Computed values

Calculations on a scandium-on-hafnium substitution (ScHf) in HfO₂ (space group Pca2₁, orthorhombic) (charge 0, spin 1/2, about C1 symmetry, nucleus: Hf with 7 O at 2.03 to 2.25 Å, 2.25 Å from the atom with the most spin) with HSE06 (remark: a lower, rearranged state exists; the electron may be partly the host's own; the isotropic part lacks core polarization) yield a ¹⁷⁷Hf Fermi contact hyperfine interaction of -14.8 MHz and a dipolar ¹⁷⁷Hf hyperfine coupling constant T (A∥ = a_iso + 2T) of -0.70 MHz.

Calculations on an yttrium-on-zirconium substitution neighboring a lanthanum-on-zirconium substitution (YZr–LaZr) in ZrHfO₄ (space group Pc, monoclinic) (polar orthorhombic phase, Hf and Zr in alternate (001) planes, charge -1, spin 1/2, about C1 symmetry, nucleus: Hf with 7 O at 2.03 to 2.29 Å, 4.04 Å from the atom with the most spin) with PBEsol on HSE06 geometries (remark: this charge is never the stable one; the isotropic part lacks core polarization) yield a ¹⁷⁷Hf Fermi contact hyperfine interaction of 13.4 MHz and a dipolar ¹⁷⁷Hf hyperfine coupling constant T (A∥ = a_iso + 2T) of 5.10 MHz.